First-principles data

crystal	space group	case	functional	remark	result
Sr4CaCdAl14	I-42m	-	DFT-PBEsol	-	DOS near EF (about ±0.4 eV) 0.358 states/eV per atom; excess enthalpy over a mechanical mixture of P4̄m2 Sr₂CaAl₇ and P4̄m2 Sr₂CdAl₇ 11.51 meV atom⁻¹
La2SnO5	Pbam	P substituting for O (next to 4 La), 1 in 20	SOGGA	-	M_tot per cell 0.999 μ_B; maximum atom-resolved spin moment 0.286 μ_B
SnNi₃Pt₄	I4/mmm	-	DFT-PBEsol	-	lowest optical-branch frequency at the BZ center (negative for an imaginary mode) 78.44 cm^-1
VSnS2Se2	Pm	Bi substituting for Sn (next to 1 S and 5 Se), 12.5% Bi	rVV10	doubtful: the cells may differ in a second way, such as a distortion that only some of them made, so their differences needn't come from the stated change	DOS near EF (about ±0.4 eV) 0.493 states/eV per atom; spin polarization around the Fermi energy 34.75 %; M_tot per cell 5.224 μ_B; maximum atom-resolved spin moment 1.122 μ_B
Nb₄BSi	P4/mcc	vanadium-for-Nb substitution, substituted fraction x = 1/16	MS1	doubtful: the cells may differ in a second way, such as a distortion that only some of them made, so their differences needn't come from the stated change	DOS near EF (about ±0.4 eV) 0.500 states/eV per atom
Mo₆W₅Ta	Immm	V_Mo[0] (next to 2 Ta and 6 W), supercell size: 24 atoms, reference: pure elements	DFT-PBEsol	-	defect formation energy 3.55 eV
NiAs-type ScTe	P63/mmc	(11-20) surface, 14.1 Å film	DFT-r2SCAN	-	DOS near EF (about ±0.2 eV) 0.740 states/eV per atom
Ga2AlPAs2	P3m1	neutral Ga vacancy (site 1 of 4), 48-atom cell	DFT-r2SCAN	doubtful	M_tot per cell 0.992 μ_B
Hg3Zn2Te5	Cm	Cu substituting for Zn, 1 in 6	r2SCAN+D3(BJ)-ATM	-	ΔE_sub 1.08 eV
InZnLaCa	-	film, in (110) orientation,, thickness of about 8 Å, with substitution of the outermost Ca by Ba	GAM	-	workfunction 2.63 eV
Ni₂PtCoFe₂	P4mm	-	DFT-PBEsol	-	bulk modulus B0 226 GPa
Ca2PdAl3	R-3m	Ge substituting for Al, 1 in 12	HISS	-	DOS near EF (about ±0.4 eV) 0.363 states/eV per atom
stannite CdAg₂GeSe₄	-	Hg_Ag, substituted fraction x = 1/8	SCAN+rVV10	doubtful: it includes the strain energy of another functional's geometry	ΔE_sub 0.57 eV
Ag₂CaLi₂P₂(112̄0) slab	R3̄m	t_film = 10.6 Å	AM05	-	E_vac − E_VBM 3.97 eV
EuCuSb	P63/mmc	Pb substituting for Sb, 1 in 8	DFT-PBEsol	doubtful	DOS near EF (about ±0.4 eV) 2.574 states/eV per atom
CdZn6S7 (cadmium zinc sulfide)	R3m, no. 160	B substituting for Zn (site 2 of 6), 1 out of 18	DFT-HSE06	doubtful: it includes the strain energy of another functional's geometry	ΔE_sub 4.07 eV